Computed values

We ran GAM on CuHg2GaSe4 (space group I-4) and found that its wavenumber of the lowest-lying optical phonon at the Brillouin zone centre (negative if imaginary) is 31.55 1/cm.

When AlRuBiLaO6 (space group R3, no. 146) (at 12 GPa) is calculated with r2SCAN, the density of states within about 0.2 eV of the Fermi energy is 0.388 states/eV per atom, the degree of spin polarisation around EF is -99.83 % and the largest single-site spin moment (m_max) is 0.634 μ_B.

When SnAu (space group P6/mmm, no. 191) (on the lattice of CuSn) is calculated with vdW-DF2, the wavenumber of the lowest-lying optical phonon at the Brillouin zone centre (negative if imaginary) is -90.77 1/cm.

When Ru2O3 (space group Immm) is calculated with PBEsol, the wavenumber of the lowest-lying optical phonon at the Brillouin zone centre (negative if imaginary) is -125.9 1/cm.

When BaH2CdO2Cl2 (space group P3m1) is calculated with PBEsol, the εs is 11.0.

When GaMoOCl4 (space group C2, no. 5) is calculated with r²SCAN+rVV10 (remark: doubtful: it includes the strain energy of another functional's geometry), the formation energy from the elements is -1.28 eV per atom.

We ran PBEsol on Fe5SiAs (space group P4/mmm, no. 123) (-3% biaxial strain in the (001) plane, other dimensions held) and found that its density of states within about 0.2 eV of the Fermi energy is 1.203 states/eV per atom, its degree of spin polarisation around EF is -49.57 %, its largest single-site spin moment (m_max) is 2.134 μ_B, its strain energy is 29.70 meV per atom and its average in-plane normal stress (+ tensile, − compressive) is -13.87 GPa.

When Fr2Ga2P2O (space group C2/m) is calculated with r2SCAN, the volume per atom is 26.1 A^3/atom.

When Li2H6PtO6 (space group P-3, no. 147) (-0.75% biaxial strain in the (0001) plane) is calculated with MACE-MPA-0+D3(BJ) (machine-learned potential), the wavenumber of the lowest-lying optical phonon at the Brillouin zone centre (negative if imaginary) is 179.0 1/cm.

We ran MS1 on AgLiS (space group Pmn21, no. 31) and found that its volume per atom is 17.6 A^3/atom.

We ran r2SCAN on Pt (space group R-3m, no. 166) and found that its crystal density is 21.09 g/cm^3, its average nearest-neighbor distance is 2.754 Å, its a-axis length is 2.754 Å, its lattice parameter c is 21.05 Å and its shortest interatomic distance involving Pt is 2.754 Å. In the lab, Pt (fc cubic, Fm-3m) shows a density of 21.5 g/cm³ (293 K).

We ran PBEsol on CdCaSe2 (space group R-3m, no. 166) and found that its directionally averaged long-wavelength refractive index is 2.775.

We ran SevenNet-l3i5 (machine-learned potential) on Ir4Ru (space group R-3m, no. 166) and found that its bulk modulus B0 is 351 GPa.

When elpasolite ScKCs2Cl6 (space group Fm-3m, no. 225) is calculated with r2SCAN, the volume per atom is 32.5 A^3/atom.

We ran PBEsol on Zn3RhCa2 (space group R-3m, no. 166) and found that its wavenumber of the lowest-lying optical phonon at the Brillouin zone centre (negative if imaginary) is 108.6 1/cm, its phonon-limited in-plane resistivity ρab at 300 K is 20.99 μΩ-cm, its phonon-limited electrical resistivity ρc at 300 K is 36.96 μΩ-cm, its electron-phonon interaction constant lambda is 0.441 and its electron mean free path (EMFP) at 300 K is 5.540 nm.

We ran PBEsol on Ag2K2CsH5 (space group C2/m, no. 12) and found that its volume per atom is 18.1 A^3/atom.

We ran DSH on Ta2O5 (space group Pmmn, no. 59) (-1% uniaxial strain along [001]) and found that its calculated energy gap is 4.70 eV. As measured, unstrained Ta2O5 (phase not stated) has a band gap of 4.0 eV (approximate).

We ran PBEsol on SnZn2Se4 (space group I-4, no. 82) and found that its wavenumber of the lowest-lying optical phonon at the Brillouin zone centre (negative if imaginary) is 67.95 1/cm.

When AgCu3Cs4 (space group Pmm2, no. 25) (+2% biaxial strain in the (001) plane) is calculated with PET-OMat-S (machine-learned potential), the wavenumber of the lowest-lying optical phonon at the Brillouin zone centre (negative if imaginary) is 19.30 1/cm.

When SnGe (space group P-3m1) (+1.6% biaxial strain in the (0001) plane) is calculated with GFN1-xTB (tight binding), the strain energy is 3.810 meV per atom and the average in-plane normal stress (+ tensile, − compressive) is 1.359 GPa.

We ran PBEsol on SnLu2Se (space group R-3m, no. 166) and found that its C13 is 58.36 GPa, its C33 is 108.1 GPa, its C44 is 63.87 GPa, its polarization-averaged intraband plasma energy is 3.082 eV, its free-carrier plasma energy in the ab plane is 3.355 eV and its c-axis Drude plasma frequency is 2.446 eV.

We ran HSE06 on PdIrHfSc (space group F-43m, no. 216) and found that its formation energy from the elements is -1.05 eV per atom.

We ran HSE06 on Zr2WN3 (space group Immm) (remark: without LO-TO splitting) and found that its maximum zone-center phonon frequency (no LO-TO splitting) is 552 1/cm.

We ran optB88-vdW on rutile IrO2 and found that its density of states within about 0.2 eV of the Fermi energy is 0.515 states/eV per atom.

When Y2SbSe (space group R-3m) is calculated with LDA, the volume per atom is 25.0 A^3/atom.

We ran HSE06 on CuGe2P3 (space group Imm2) (remark: doubtful) and found that its calculated energy gap is 0.46 eV. As measured, CuGe2P3 (phase not stated) has a band gap of 0.9 eV (298 K).

We ran LDA on MoCoN2 (space group P63mc, no. 186) and found that its density of states within about 0.2 eV of the Fermi energy is 0.715 states/eV per atom, its degree of spin polarisation around EF is -27.52 % and its largest single-site spin moment (m_max) is 0.590 μ_B.

We ran evGW@r²SCAN on CuScO2 (space group C2/m, no. 12) and found that its calculated energy gap is 4.26 eV. Experimentally, CuScO2 (phase not stated) has a band gap of 3.5 eV.

When Au5AgZn (space group P4/mmm) is calculated with r2SCAN, the density of states within about 0.2 eV of the Fermi energy is 0.259 states/eV per atom.

We ran PBEsol on La3K3S3Te2Se (space group Cm, no. 8) and found that its mean electronic dielectric constant ε∞ is 5.617 and its directionally averaged long-wavelength refractive index is 2.370.

We ran LDA (VWN) on NiRaBr6 (space group R-3m, no. 166) and found that its density of states within about 0.2 eV of the Fermi energy is 0.467 states/eV per atom.

When wurtzite InP (-0.75% uniaxial strain along [1-100]) is calculated with PBEsol, the wavenumber of the lowest-lying optical phonon at the Brillouin zone centre (negative if imaginary) is 51.03 1/cm, the directionally averaged lattice thermal conductivity κL at 300 K is 57.19 W/m·K, the lattice thermal conductivity perpendicular to the c axis at 300 K is 57.36 W/m·K, the c-axis phonon thermal conductivity κph at T = 300 K is 56.84 W/m·K and the average lattice thermal conductivity of the isotopically pure crystal at 300 K is 57.66 W/m·K. In the lab, InP (zincblende, F-43m) shows a thermal conductivity of 0.67 W/(cm K) (300 K, n-type, 7e15 to 2e17 cm-3, macrocrystalline). In the lab, unstrained InP (F-43m) shows a thermal conductivity of 66.9 W/(m K) (298 K). In the lab, unstrained InP (phase not stated) shows a thermal conductivity of 0.68 W/(cm K), or 68 W/(m K) (substrate, typical value).